Ba3La4O9 (space group #146), substitutional Pb impurity at the O site (Pb(O))
functional: r2SCAN, against HSE06's band edges
position of the defect's donor level below E_CBM: 1.66 eV
acceptor level above the VBM: 3.25 eV
min(ET − EV, EC − ET) for the deepest defect level: 2.10 eV
defect PL peak position: 1.05 eV
classical carrier capture barrier ΔEb: 0.22 eV

potassium tetrasilicate (K2Si4O9) (space group #2), (010) slab
functional: r²SCAN
remark: perhaps lowered by a distortion
surface energy per unit area: 0.55 J m-2